DFT results

ZrO2(-111) (monoclinic), bare then modified, O ⟶ 2 Cl at 3.0 nm⁻², recoil ejection of ZrCl from the surface, kick away from the surface along its normal, on ZrCl as a whole incl. bridging ligands, 4 Zr-O, 1 Zr-Cl and 1 Cl-Zr anchoring bonds, Zr 2.35 Å below the topmost atom, 1.33 nm² cell, 0 K by r2SCAN → avg. Bader charge (bonded Cl neighbors, pre-kick) -0.71 e, avg. Bader charge (bonded O neighbors, pre-kick) -1.31 e, avg. Bader charge (bonded Zr neighbors, pre-kick) 2.62 e